Formula; Space group; Case; Theory; Remark; Result
chromium ruthenium silicide CrRu5Si4; #123; (110) surface plane, 8.2 Å slab; r²SCAN; not the ground state; "average nearest-neighbor distance 2.463 angstrom; film thickness t from the outermost nuclear positions 6.298 angstrom; closest atom–atom distance 2.378 angstrom"
GaVO4 (gallium vanadate); #63; (110) surface plane, 4.6 Å slab; HSE06; -; "average nearest-neighbor distance 1.760 angstrom; film thickness t from the outermost nuclear positions 2.296 angstrom; closest atom–atom distance 1.666 angstrom"
Sc3CF3; #148; 2D sheet, 1 monolayer; r²SCAN+D3(BJ); -; "average nearest-neighbor distance 2.167 angstrom; vertical distance between the top and bottom atoms 4.850 angstrom; lattice parameter a 5.606 angstrom"
WRu3Al2; P4/mmm; (101) surface, 11.4 Å film; r²SCAN; -; "average nearest-neighbor distance 2.532 angstrom; film thickness t from the outermost nuclear positions 10.19 angstrom; closest atom–atom distance 2.422 angstrom"
AgZnPS4; #82; (100) surface plane, 14.2 Å slab; r²SCAN; -; "average nearest-neighbor distance 2.142 angstrom; film thickness t from the outermost nuclear positions 14.43 angstrom; closest atom–atom distance 1.973 angstrom"
Mn-Co compound Mn3Co; #123; (110) surface plane, 7.9 Å slab; PBEsol; doubtful; "average nearest-neighbor distance 2.376 angstrom; film thickness t from the outermost nuclear positions 6.120 angstrom; closest atom–atom distance 2.326 angstrom"
Ir5InGa4; P4/mmm; (110) surface, 8.5 Å film; r²SCAN; -; "average nearest-neighbor distance 2.572 angstrom; film thickness t from the outermost nuclear positions 6.841 angstrom; closest atom–atom distance 2.483 angstrom"
WSSe; #51; 2D sheet, 4 monolayers; r²SCAN+D3(BJ); -; "average nearest-neighbor distance 2.443 angstrom; vertical distance between the top and bottom atoms 22.60 angstrom; average interlayer distance d 6.410 angstrom"
η-AuSn4; #68; (100) surface plane, 13.1 Å slab; r²SCAN; -; "average nearest-neighbor distance 2.799 angstrom; film thickness t from the outermost nuclear positions 12.12 angstrom; closest atom–atom distance 2.754 angstrom"
PdNiIn3; P-3m1; (10-10) surface, 7.7 Å film; r²SCAN; -; "average nearest-neighbor distance 2.611 angstrom; film thickness t from the outermost nuclear positions 6.412 angstrom; closest atom–atom distance 2.475 angstrom"
La3ZnN; R-3c; (11-20) surface, 14.1 Å film; r²SCAN; -; "average nearest-neighbor distance 2.594 angstrom; film thickness t from the outermost nuclear positions 13.13 angstrom; closest atom–atom distance 2.285 angstrom"
Y-Pt-Pd compound YPt2Pd3; #166; (0001) surface plane, 21.1 Å slab; r²SCAN; -; "average nearest-neighbor distance 2.797 angstrom; film thickness t from the outermost nuclear positions 19.20 angstrom; closest atom–atom distance 2.768 angstrom"
barium zinc titanium selenide BaZnTiSe4; #125; (100) surface plane, 4.1 Å slab; HSE06; -; "average nearest-neighbor distance 2.542 angstrom; film thickness t from the outermost nuclear positions 2.503 angstrom; closest atom–atom distance 2.397 angstrom"
Pd8SbTe2; #12; (100) surface plane, 14.2 Å slab; r²SCAN; -; "average nearest-neighbor distance 2.678 angstrom; film thickness t from the outermost nuclear positions 13.02 angstrom; closest atom–atom distance 2.595 angstrom"
Ge3C; R-3m; (11-20) surface, 9.1 Å film; r²SCAN; -; "average nearest-neighbor distance 2.087 angstrom; film thickness t from the outermost nuclear positions 8.825 angstrom; closest atom–atom distance 1.894 angstrom"
Zr-Ag compound ZrAg5; #12; (110) surface plane, 11.0 Å slab; r²SCAN; -; "average nearest-neighbor distance 2.827 angstrom; film thickness t from the outermost nuclear positions 9.992 angstrom; closest atom–atom distance 2.766 angstrom"
Zr-Zn-In compound Zr2ZnIn; #139; (100) surface plane, 10.8 Å slab; r²SCAN; -; "average nearest-neighbor distance 2.977 angstrom; film thickness t from the outermost nuclear positions 9.017 angstrom; closest atom–atom distance 2.936 angstrom"
Co-Pt-Cu compound CoPtCu2; #119; (100) surface plane, 3.7 Å slab; r²SCAN; -; "average nearest-neighbor distance 2.526 angstrom; film thickness t from the outermost nuclear positions 1.976 angstrom; closest atom–atom distance 2.518 angstrom"
Mg4In3Ga2; C2/m; (001) surface, 8.9 Å film; r²SCAN; -; "average nearest-neighbor distance 2.926 angstrom; film thickness t from the outermost nuclear positions 7.594 angstrom; closest atom–atom distance 2.888 angstrom"
Ru-In compound RuIn3; -; film, in (100) orientation,, ~7 Å thick, outermost In replaced by Pb; PBEsol; -; "average nearest-neighbor distance 2.702 angstrom; vertical distance between the top and bottom atoms 6.629 angstrom; distance from a substituent to the closest unsubstituted atom of the slab 2.716 angstrom"
Ag-Al compound Ag4Al5; #2; (100) surface plane, 4.0 Å slab; r²SCAN; -; "average nearest-neighbor distance 2.652 angstrom; film thickness t from the outermost nuclear positions 3.194 angstrom; closest atom–atom distance 2.625 angstrom"
rubidium potassium fluoride Rb4KF5; #87; (100) surface plane, 8.8 Å slab; HSE06; -; "average nearest-neighbor distance 2.682 angstrom; film thickness t from the outermost nuclear positions 8.126 angstrom; closest atom–atom distance 2.619 angstrom"
GaAl4PAs4; #44; (100) surface plane, 8.0 Å slab; HSE06; -; "average nearest-neighbor distance 2.397 angstrom; film thickness t from the outermost nuclear positions 6.500 angstrom; closest atom–atom distance 2.322 angstrom"
SbSe2; #164; 2D sheet, 5 monolayers; r²SCAN+D3(BJ); -; "average nearest-neighbor distance 2.771 angstrom; vertical distance between the top and bottom atoms 28.18 angstrom; average interlayer distance d 6.216 angstrom"
Ag-In compound AgIn5; -; film, in (010) orientation,, ~13 Å thick, outermost In replaced by Pb; PBEsol; -; "average nearest-neighbor distance 3.161 angstrom; vertical distance between the top and bottom atoms 11.42 angstrom; distance from a substituent to the closest unsubstituted atom of the slab 3.200 angstrom"
Nb-Mo-Zn compound Nb2MoZn; #123; (110) surface plane, 9.2 Å slab; r²SCAN; -; "average nearest-neighbor distance 2.685 angstrom; film thickness t from the outermost nuclear positions 7.259 angstrom; closest atom–atom distance 2.641 angstrom"
RbAlO2; I-42d; (110) surface, 15.8 Å film; HSE06; -; "average nearest-neighbor distance 2.013 angstrom; film thickness t from the outermost nuclear positions 14.98 angstrom; closest atom–atom distance 1.661 angstrom"
Ca-La-Ni-Ga compound CaLa2Ni4Ga2; #12; (010) surface plane, 4.1 Å slab; r²SCAN; -; "average nearest-neighbor distance 2.472 angstrom; film thickness t from the outermost nuclear positions 2.870 angstrom; closest atom–atom distance 2.340 angstrom"
tungsten titanium oxide WTiO4; -; film, in (110) orientation,, film thickness ca. 7 Å, Miller indices {100} in the underlying tetragonal lattice, Se substitution at the outermost O positions; PBEsol; -; "average nearest-neighbor distance 2.003 angstrom; vertical distance between the top and bottom atoms 8.386 angstrom; distance from a substituent to the closest unsubstituted atom of the slab 2.379 angstrom"
SbAlTe3; #11; (010) surface plane, 8.1 Å slab; r²SCAN; -; "average nearest-neighbor distance 2.676 angstrom; film thickness t from the outermost nuclear positions 6.625 angstrom; closest atom–atom distance 2.563 angstrom"
GaAl2P3; C2221; (110) surface, 10.4 Å film; HSE06; -; "average nearest-neighbor distance 2.317 angstrom; film thickness t from the outermost nuclear positions 9.525 angstrom; closest atom–atom distance 2.277 angstrom"
L12 YPd3; -; (111) surface plane, 4.7 Å slab; r²SCAN; -; "average nearest-neighbor distance 2.801 angstrom; film thickness t from the outermost nuclear positions 2.440 angstrom; closest atom–atom distance 2.785 angstrom"